- WGeSi (I4mm), neutral W vacancy (next to 5 Ge and 5 Si), 36-atom cell: HSE06 density of states N(E) averaged over approximately E_F ± 0.4 eV 0.156 states/eV per atom
- B8 aluminum arsenide, iron atom occupying an aluminum lattice site, 1-in-18 replacement: PBEsol substitutional energy 0.98 eV
- ScClI2 (#12), freestanding sheet, 1 ML: PET-OMat-S+D3(BJ) (machine-learned potential) formation enthalpy -1.79 eV atom⁻¹
- PdNiP (P4/nmm), (100) surface, 14.3 Å film: r2SCAN density of states N(E) averaged over approximately E_F ± 0.2 eV 0.453 states/eV per atom
- RuInO4 (001) surface (#13), 10.4-Å-thick slab: r2SCAN (remark: not the ground state) E_vac − E_CBM 5.44 eV
- SrYPt2P2 (#164), neutral boron interstitial defect, 24-atom supercell, referenced to the pure elements: HSE06 (remark: doubtful: it includes the strain energy of another functional's geometry) formation energy E_f 2.02 eV
- Mg3Zr2Ga3 (#47), cadmium atom occupying a magnesium lattice site (site 1 of 3), 1-in-12 replacement: AM05 (remark: doubtful: it includes the strain energy of another functional's geometry) substitutional energy -0.18 eV
- AlSiO3 (#162): TASK electron effective mass m* 1.18 m_0
- Zr2N2O (100) surface (#139), 12.0-Å-thick slab: LDA (remark: doubtful: it includes the strain energy of another functional's geometry) E_surf 1.23 J/m²
- MoAl5 (#167), zinc atom occupying a molybdenum lattice site, 12.5% Zn-doped: PBEsol density of states N(E) averaged over approximately E_F ± 0.4 eV 0.325 states/eV per atom
- SrFe2In3 (#63): r2SCAN (remark: not the ground state) unit-cell parameter a 10.99 angstrom, unit-cell parameter b 9.119 angstrom, lattice parameter c 5.462 angstrom
- Sn2GeS2Se4 (C2/m): rVV10 (remark: without LO-TO splitting) highest Γ-point phonon frequency 277 1/cm
- Pb3S2Te (#2), neutral vacancy on the tellurium sublattice, 24-atom supercell, referenced to the pure elements: LDA (remark: doubtful: it includes the strain energy of another functional's geometry) formation energy E_f 2.00 eV
- CuGaSiO4 (#24), neutral vacancy on the oxygen sublattice (next to 1 Ga and 1 Si), 28-atom supercell, referenced to the pure elements: SevenNet-0 (machine-learned potential) (remark: doubtful: it relaxed to a cell whose proportions differ from the given one's by over 8%) formation energy E_f 3.91 eV
- LaSeO3F (#2): TM hole effective mass (harmonic mean over directions) 2.263 m_0
- InAl2P3 (#156), zinc atom occupying an aluminum lattice site (site 4 of 4), 1-in-16 replacement: SCAN+rVV10 (remark: doubtful: the moment doesn't fit the electron count, so bands are partly filled on this k-mesh) total spin moment per cell 0.556 μB, largest single-site spin moment (m_max) 0.048 μB
- Sr2FeO3 (Immm): r2SCAN largest single-site spin moment (m_max) 3.593 μB; vs experiment: Sr2FeO3 (phase not stated): ordered moment = 3.1 μB (for Fe)
- Ca2PtO4 (#55), nitrogen atom occupying an oxygen lattice site (next to 2 Pt), 1-in-16 replacement: r2SCAN total spin moment per cell 1 μB, largest single-site spin moment (m_max) 0.546 μB
- Ba2Sn3O8 (C2/m), (110) surface, 11.4 Å film: r2SCAN E_vac − E_CBM 2.54 eV
- BiAs3Se6 (#11): PBEsol unit-cell parameter a 11.62 angstrom, unit-cell parameter b 3.832 angstrom, lattice parameter c 11.79 angstrom, crystal density 6.101 g cm⁻³, mean NN distance 2.574 angstrom, β (conventional cell) 109.6 degrees
- TiNi8 (I4/mmm): PBEsol second-order elastic constant C13 185.6 GPa, second-order elastic constant C33 300.1 GPa, second-order elastic constant C44 139.5 GPa, largest single-site spin moment (m_max) 0.314 μB, isotropic Poisson ratio (VRH) 0.308, longitudinal acoustic velocity (polycrystalline average) 6.320 km/s
- Zr3Au (#123), nickel atom occupying a gold lattice site, 1-in-8 replacement: HSE06 density of states N(E) averaged over approximately E_F ± 0.4 eV 0.662 states/eV per atom
- InGa6As7 (R3m), neutral Ga vacancy (site 4 of 6), 42-atom cell, from the pure elements: r2SCAN (remark: doubtful) formation energy E_f 3.72 eV
- CaSr3Ni (#42): LDA density of states N(E) averaged over approximately E_F ± 0.4 eV 0.593 states/eV per atom
- NaAgF2 (#166): LDA (remark: doubtful) hole effective mass (harmonic mean over directions) 1.343 m_0
- Sc2BiTe (#166), neutral vacancy on the tellurium sublattice, 28-atom supercell, referenced to the pure elements: PBEsol formation energy E_f 3.60 eV
- CaScIn6 (#123): mBEEF density of states N(E) averaged over approximately E_F ± 0.4 eV 0.460 states/eV per atom
- LiNbO3-type zinc metatitanate, manganese atom occupying a zinc lattice site, 25% Mn-doped: PBEsol+DMFT maximum PM-phase persistent d-shell moment 4.781 μB, maximum short-time (τ = 0) d-shell moment 4.804 μB
- PdAu (Pmma), (100) surface, 7.0 Å film: PBEsol work function φ 5.48 eV
- La6NSe3S2 (C2/m), neutral La vacancy (site 1 of 2), 36-atom cell, from the pure elements: r2SCAN formation energy E_f 2.48 eV
- MgCd2Hg4Te7 (#1), aluminum atom occupying a cadmium lattice site (site 2 of 2), 1-in-4 replacement: HSE06 (remark: doubtful: it includes the strain energy of another functional's geometry) substitutional energy 0.86 eV
- HfZr5Al6 (#12), intermediate pair configuration: HISS density of states N(E) averaged over approximately E_F ± 0.4 eV 0.477 states/eV per atom